First-principles data

According to optB88-vdW//rev-vdW-DF2, the surface reaction MoO₂Cl₂_ads → MoO₂Cl_ads + Cl_ads on single-crystal Mo(111) (remark: the same calculation in rev-vdW-DF2 missed its lab check; the barrier may be too low, as DFT didn't follow the whole path; it probably has a faster way to split) has an activation energy (Ea) relative to the adsorbed reactant state of 0.08 eV and a transition-state energy relative to the gas-phase reactant of -5.97 eV.
According to RPBE//rev-vdW-DF2, RuCl(CO)₃_ads → Ru(CO)₃_ads + Cl_ads on aluminum-terminated RuAl(100) (remark: the top lies below the separated reactants or products) has an activation energy (Ea) relative to the adsorbed reactant state of -0.19 eV.
At the PBEsol + Boltzmann transport with a constant mean free path level, Y₂CuGe₆ in Amm2 (after r2SCAN structural relaxation, unit cell with b < a < c) (remark: the same calculation in r2SCAN missed its lab check) shows a single-band carrier concentration at 295 K from the absolute value of the mean RH of 0.902 ×10²² cm⁻³ and a Hall mobility μH at 295 K per nanometer of mean free path of 2.86 cm² V⁻¹ s⁻¹.
According to r2SCAN+rVV10, a 3-atom Cu cluster on β-Si3N4(0001) with 6.0 Si-H and 6.0 NH per nm² (lowest in energy among the flat-lying isomers) (remark: the flat form may be barely stable, or a saddle) has a shortest Cu-Cu bond length in the cluster of 2.28 angstrom, a nearest-neighbor distance to a surface H atom of 1.64 angstrom, a qB(cluster) of 0.07 e, a cluster net spin magnetic moment from Hirshfeld analysis of 0.7 μ_B and a cluster–substrate binding energy excluding the relaxation of the detached cluster (positive = bound) of 1.63 eV.
At the ωB97M-V//ωB97X-D3(BJ) level, dissociative electron ionisation of an isolated MoOFCl molecule giving neutral MoOF, Cl⁺ and 2 outgoing electrons (remark: not checked against measurements) shows a 0 K thermochemical threshold energy of 17.35 eV.
According to HSE06-D3(BJ)//r2SCAN+rVV10, a full inhibitor layer of butanethiol (bound by BuSH + OH* → C4H9S* + H2O) on hydroxylated rutile SnO2(110), with 4.7 terminal OH and 4.7 bridging OH per nm² (3.1 molecules per nm² in a 1.29 nm² surface cell) (remark: r2SCAN+rVV10 missed its lab check on layers' densities and losses; this layer may not form) has a reaction energy per molecule, averaged over the layer of -0.44 eV and a ΔE for re-adding the most weakly bound molecule to the layer of -0.34 eV.
According to transition-state theory on HSE06-D3(BJ)//r2SCAN+rVV10, tricarbonyl(trimethylenemethane)ruthenium adsorbed on a full inhibitor layer of acetic acid (bound by AcOH + OH* → C2H3O2* + H2O; 3.9 per nm²), less one molecule per cell, on amorphous Ta₂O₅ film surface with an areal OH density of 4.7/nm² (1.27 nm² supercell) (remark: not checked against measurements; one patch of a glass that a learned potential made; the slab has a lower form; with estimated vibrations) has a molecular desorption activation energy from the local Arrhenius slope at 250 °C of 1.14 eV, a log10 of the molecular desorption rate constant in s⁻¹ at 150 °C of 3.9, a log10 of the molecular desorption rate constant in s⁻¹ at 250 °C of 6.6 and a log10 of the molecular desorption rate constant in s⁻¹ at 350 °C of 8.3.
According to r2SCAN-D4/SMD//B3LYP-D4, aqueous-phase scission of the silicon–nitrogen bond in Si(OH)₃-NHSi(CH₃)₃ (a molecular model for SiCN) by H₃PO₄ (3 additional explicit H₂O, etchant at 1 mol L⁻¹, associative reaction path) (remark: this method missed its lab check) has a ΔG(separated reactants → reactant complex) at 25 °C of -5.0 kJ/mol, a relative Gibbs energy of TS1 (Si-O formation, 25 °C, separated reactants taken as zero) of 7.6 kJ/mol, a ΔG(INT) vs. separated reactants (adduct, 25 °C) of -7.2 kJ/mol, a free energy of the second transition state (Si–N bond breaking and hydrogen transfer) with respect to the isolated reactants at 25 °C of 9.9 kJ/mol and a Gibbs free energy change from the separated reactants to the product complex at 25 °C of -73.7 kJ/mol.
At the ωB97M-V//ωB97X-D3(BJ) level, the gas-phase release of a singly charged hydrogen cation from GeHFCl⁺ to form GeFCl (remark: not checked against measurements) shows an energy of dissociation at 0 K of 6.04 eV.
According to DD-RSH-CAM, a N-for-O substitution in cubic yttrium oxide in Ia3̄ (remark: the host's gap may be too wide; this method missed its lab check) has a (3+/2+) level relative to the valence band maximum of 2.41 eV, a (3+/2+) level's depth below the conduction band minimum of 4.67 eV, a (2+/0) level relative to the valence band maximum of 2.83 eV, a (2+/0) level's depth below the conduction band minimum of 4.25 eV, an acceptor ionization energy (0/-) of 3.66 eV and a (0/-) level's depth below the conduction band minimum of 3.42 eV.
According to binary-encounter-Bethe (BEB) theory on Hartree-Fock orbitals with an ωB97M-V threshold, gaseous Ir(allyl)(CO) (name: (allyl)(carbonyl)iridium) (remark: not checked against measurements; Hartree-Fock's electronic state may differ from DFT's) has a total electron-impact ionization cross section at 8 eV of 0.0977 Å², a total electron-impact ionization cross section at 10 eV of 0.623 Å², a total electron-impact ionization cross section at 12 eV of 1.75 Å², a total electron-impact ionization cross section at 15 eV of 3.60 Å², a total electron-impact ionization cross section at 20 eV of 6.85 Å² and a total electron-impact ionization cross section at 30 eV of 11.8 Å².
At the LAK on r2SCAN geometries level, an O atom (bonded to 3 In; 3.09 Å from the defect) at an O vacancy holding two H (charge +2; as one H on metal and a hydroxyl; the missing O was bonded to 3 In and 1 Zn; nearest metals Zn at 1.9 Å, In at 2.1 Å, In at 2.2 Å, In at 2.4 Å and In at 3.6 Å) in amorphous In-Ga-Zn oxide (In:Ga:Zn = 4:1:1) (remark: such values missed their lab check; a learned potential made the glass) shows a ¹⁷O NMR quadrupolar coupling parameter C_Q of 4.48 MHz.